Calculated properties

ScGa₃N₄ (space group Pm-3m)
functional: PBE0
computed band gap: 2.04 eV

Au4SnBi (space group R3), at 8 GPa
functional: PBE
DOS near E_F (about ±0.2 eV): 0.335 states/eV per atom